Calculated properties

Q: What does PBEsol give for random substitution of tungsten by fluorine in W (space group #229) (defect-to-lattice-site ratio 12.0:100) (remark: the lattice partly rebuilt itself on relaxing)?
A: The r.m.s. atomic displacement √⟨u²⟩ relative to the lattice sites is 0.43 angstrom and the maximum principal strain relative to the perfect crystal at equal volume, in any cell, ±2 percentage points is 0.5 %.

Task: estimate the PBEsol result for random substitution of molybdenum by rhenium in Mo (space group #229) (defect-to-lattice-site ratio 25.0:100).
Answer: r.m.s. atomic displacement √⟨u²⟩ relative to the lattice sites 0.02 angstrom and maximum principal strain relative to the perfect crystal at equal volume, in any cell, ±2 percentage points 0.2 %